Computed values

[r2SCAN+rVV10] adsorbate-free AlAs(001)-c(4×4)β, reaction GaCl3(g) → GaCl2* + Cl* (dissociative adsorption) at the two atoms of one dimer (bare As and bare As), the block's centre dimer, cell area 1.28 nm²: saddle-point distance R(Ga···As) of the bond formed in the reaction = 2.98 angstrom, saddle-point distance R(Cl···As) of the bond formed in the reaction = 2.45 angstrom, TS bond length of the scissile Ga-Cl bond = 3.21 angstrom
[PBEsol on HSE06 geometries] cubic boron nitride, Si-on-B substitution, charge 0, spin 1/2, about C3v symmetry, nucleus: N with 4 B at 1.55 to 1.57 Å, 3.94 Å from the atom with the most spin, mean of 3 alike (remark: this charge is never the stable one; the cell is far too small for this state): ¹⁴N isotropic hyperfine coupling constant = 16.2 MHz, dipolar hyperfine coupling T of ¹⁴N (A∥ = A_iso + 2T) = 0.01 MHz, ¹⁴N quadrupole coupling constant e²qQ/h = -0.15 MHz, ∫(ρ↑ − ρ↓) dV over the atom's Voronoi cell = 0.005 electrons
[DFT (r2SCAN)] amorphous ternary oxide containing indium and gallium in a mole ratio of 2 to 1, In atom (bonded to 6 O and 1 H; to 6 O without the defect; 1.94 Å from the defect) at interstitial H (charge -1; as H on metal; nearest metals In at 1.9 Å, In at 1.9 Å, Ga at 2.6 Å, In at 3.2 Å and Ga at 3.3 Å) (remark: not checked against measurements; a learned potential made the glass; usually not the lowest form at this charge; includes a lasting rearrangement of the glass; without the cell's charged background, about 0.2 eV higher per unit of positive charge; with the core hole its sign may differ): ΔEB(In 1s, initial state) with respect to the pristine-film In average = 0.01 eV, initial-state In 1s core-level shift (CLS) from the same atom's binding energy in the pristine structure = 0.14 eV
[hybrid DFT (HSE06)] elemental silicon-I, N-S pair (N_Si–S_Si), charge 0, spin 1/2, about C3v symmetry, nucleus: S with 3 Si at 2.31 Å, part of the defect, 2.31 Å from the atom with the most spin (remark: the cell is far too small for this state; sensitive to the k-mesh; the isotropic part lacks core polarization): isotropic component of the sulfur-33 hyperfine interaction = 137 MHz, ³³S axial hyperfine coupling constant b (where A∥ = a + 2b) = 1.35 MHz